Computed values

Mg-doped GaP (1.2×10¹⁶ cm⁻³) under +0.44% strain / VASP (r2SCAN) (remark: the next with an even envelope) / splitting to the next level: 25.4 meV